formula	symmetry	method	shear modulus [GPa]	modulus of elasticity [GPa]	lab value
CsCl-type YCd	-	DFT (r2SCAN)	32	82	-
La2Cd6Sn3	No. 189	DFT (r2SCAN)	32	81	-
Ba2Cd3Bi4	Cmce	r2SCAN+rVV10	19	50	-
GaSI	No. 29	r2SCAN+rVV10	13	30	-
Zr5GaSn3	No. 193	DFT (r2SCAN)	75	186	-
ZnIn5S8	F-43m	DFT (r2SCAN)	19	53	-
LaY3Sc4O12	No. 6	r2SCAN+rVV10	89	229	-
MnNi6As	No. 225	DFT (r2SCAN)	86	224	-
α-Ta5Si3	I4/mcm	DFT (r2SCAN)	125	316	-
V6O13	C2/m	DFT (r2SCAN)	74	197	-
AlTi2O5	No. 12	DFT (r2SCAN)	73	195	-
La2InN	Cmcm	DFT-PBEsol	33	87	-
ordered Ta0.5Nb0.5	No. 65	DFT (r2SCAN)	49	136	-
Ni3ZnSi2	P1	DFT (r2SCAN)	78	205	-
Ca4Cu3Ga	No. 25	DFT-PBEsol	18	48	-
Al2CTe	I-42d	r2SCAN+rVV10	60	148	-
Zr3SiO8	No. 121	DFT (r2SCAN)	40	114	-
Ruddlesden-Popper Sr3Cr2O7	I4/mmm	DFT (r2SCAN)	88	224	-
CaSmMgNbO6	No. 7	DFT (r2SCAN)	85	216	-
Sc3AsTe3	No. 221	r2SCAN+rVV10	42	104	-
V8N	No. 136	DFT (r2SCAN)	67	183	-
YPtGe	No. 62	DFT (r2SCAN)	61	158	-
RbCu2TaSe4	No. 40	r2SCAN+rVV10	12	32	-
LiCr2Mo3O12	No. 2	r2SCAN+U	34	89	-
Ag2BeSnTe4	No. 121	DFT (r2SCAN)	17	44	-
RuGa2	No. 70	r2SCAN+rVV10	104	263	-
Mg2HgS3	No. 43	r2SCAN+rVV10	18	49	-
AgScSeS	No. 160	DFT (r2SCAN)	20	56	-
NbSe3	No. 11	r2SCAN+rVV10	27	68	Young's modulus = 250 GPa (298 K, along chain axis, vibrating reed)
Mg2HgZn2Se5	No. 119	DFT (r2SCAN)	20	54	-
Ag2MgGeO4	No. 82	DFT (r2SCAN)	12	35	-
TiGe2O6	C2/c	DFT (r2SCAN)	54	137	-